Simulation summary

When the (010) surface of Y7Pt2Se2 [Imm2] (15.1 Å film) is calculated with optB88-vdW, the E_vac − EF is 3.8 eV. We ran HSE06 on a (100) slab of monoclinic gallium aluminum oxide (Ga₂Al₃O₈) [#12] (4.5 Å thick film) and found that its E_vac − EF is 7.0 eV.